| compound | symmetry | case | method | remark | result | lab value |
|---|---|---|---|---|---|---|
| alpha-VSr₂O₄ | I4/mmm | - | DFT-HSE06 | - | largest on-site spin moment 1.033 Bohr magnetons | - |
| rock-salt SnSe | Fm-3m | Co substituting for Sn, 6.25% Co | DFT-r2SCAN | - | largest on-site spin moment 2.398 Bohr magnetons | - |
| tetragonal NiK₂O₂ | I4/mmm | (110) facet, 8.3 Å film | LDA+U | - | largest on-site spin moment 1.372 Bohr magnetons | - |
| 2H-vanadium diselenide | - | 2D sheet, 1 layer | HLE17 | - | largest on-site spin moment 1.770 Bohr magnetons | - |
| monoclinic NiK₂Cs₂O₄ | Cm | - | DFT-r2SCAN | - | largest on-site spin moment 0.951 Bohr magnetons; mixing enthalpy with respect to C2/m Cs₄NiO₄ and C2/m K₄NiO₄ 29.86 meV per atom | - |
| GaCoSc₂ | - | (110)-oriented slab, about 9 Å thick, with Ru for the outermost Ga | HSEsol | doubtful | largest on-site spin moment 1.794 Bohr magnetons | - |
| Ho₂CF₂ | - | (112̄0)-oriented slab, about 7 Å thick | DFT-PBEsol | - | largest on-site spin moment 3.773 Bohr magnetons | - |
| Sr2CrNbO6 | Fm-3m | - | LDA+U | not the ground state | largest on-site spin moment 2.712 Bohr magnetons | - |
| orthorhombic Zn₂MnN₃ | Cmc2₁ | (100) facet, 14.1 Å film | DFT-r2SCAN | not the ground state | largest on-site spin moment 1.767 Bohr magnetons | - |
| orthorhombic NiCdF₄ | Cmmm | - | DFT-HSE06 | - | largest on-site spin moment 1.805 Bohr magnetons | - |
| GdAlH6 | R-3m | - | DFT-HSE06 | - | largest on-site spin moment 6.857 Bohr magnetons | - |
| Ca4FeO5 | I4/m | (001) surface, 9.4 Å film | DFT-r2SCAN | - | largest on-site spin moment 3.608 Bohr magnetons | - |
| akimotoite (magnesium metasilicate) | - | point defect Hf(Mg), 1 in 14 | DFT-PBEsol | doubtful: differences from other cells or methods may come from unequal k-meshes, smearings or other settings | largest on-site spin moment 0.729 Bohr magnetons | - |
| monoclinic CoLi₂GeS₄ | Pc | - | DFT (LDA) | - | largest on-site spin moment 2.227 Bohr magnetons | - |
| rhombohedral VScO₃ | R3̄ | (101̄1) facet, 8.5 Å film | DFT-HSE06 | - | largest on-site spin moment 1.645 Bohr magnetons | - |
| Na3NpO4 | Fmmm | - | PBEsol+U+D4 | - | largest on-site spin moment 1.835 Bohr magnetons | - |
| BiMnSe₂Br | - | (001)-oriented slab, about 13 Å thick, with Sb for the outermost Bi | DFT-PBEsol | - | largest on-site spin moment 4.300 Bohr magnetons | - |
| monoclinic thulium disilicate | C2/m | (110) facet, 5.3 Å film | DFT-PBEsol | not the ground state | largest on-site spin moment 1.758 Bohr magnetons | - |
| tetragonal gadolinium ditelluride | P4/nmm | (100) facet, 8.8 Å film | DFT-HSE06 | - | largest on-site spin moment 7.082 Bohr magnetons | - |
| IrIn2O6 | P42/mnm | (001) surface, 9.8 Å film | DFT-HSE06 | - | largest on-site spin moment 1.374 Bohr magnetons | - |
| tetragonal CuCeOTe | P4/nmm | (100) facet, 8.1 Å film | TASK | - | largest on-site spin moment 0.988 Bohr magnetons | - |
| rhombohedral MnBi₂PdO₆ | R3 | - | DFT-PBEsol | not the ground state; doubtful: the moment doesn't fit the electron count, so bands are partly filled on this k-mesh | largest on-site spin moment 2.192 Bohr magnetons | - |
| KGdTe2 | R-3m | - | TASK | - | largest on-site spin moment 6.786 Bohr magnetons | - |
| tetragonal NiCa₂N₂ | I4/mmm | - | r2SCAN+rVV10 | - | largest on-site spin moment 1.121 Bohr magnetons | - |
| tetragonal NbVO₄ | P4̄2₁m | (100) facet, 4.7 Å film | DFT-r2SCAN | - | largest on-site spin moment 1.815 Bohr magnetons | - |
| La4LuScO9 | Cm | Cl substituting for O (site 1 of 9), 1 in 18 | HSE12s | doubtful: the result may have an error that comes from the set-up or the analysis | largest on-site spin moment 0.090 Bohr magnetons | - |
| tetragonal Ag₃MnS₄ | I4̄2m | - | HSE12s | - | largest on-site spin moment 3.618 Bohr magnetons | - |
| monoclinic SnFeLaSrO₆ | Pc | - | DFT-r2SCAN | not the ground state | largest on-site spin moment 4.056 Bohr magnetons | - |
| RbErO2 | R-3m | (11-20) surface, 5.2 Å film | DFT-r2SCAN | - | largest on-site spin moment 2.946 Bohr magnetons | - |
| monoclinic TaCrCa₂O₆ | C2/m | - | WC | not the ground state | largest on-site spin moment 2.603 Bohr magnetons | - |
| Li8TeSe3O16 | P2 | neutral Li vacancy (site 5 of 5), 28-atom cell | DFT (LDA) | doubtful: the cell, or its vacuum, may be too small for this result | largest on-site spin moment 0.301 Bohr magnetons | - |
| hexagonal cobalt(II) oxide | P6₃mc | - | DFT-PBEsol | not the ground state | largest on-site spin moment 1.019 Bohr magnetons | CoO (Fm-3m): ordered moment = 3.8 μB (for Co, bulk) |